| crystal | space group | theory | energy of mixing from MgS and CdS in the F-43m structure [meV/atom] |
|---|---|---|---|
| CdMgS2 | P-4m2, tetragonal | PET-MAD-S 1.6 (machine-learned potential) | -1.790 |
| Mg3CdS4 | P-43m | PET-MAD-S 1.6 (machine-learned potential) | -1.637 |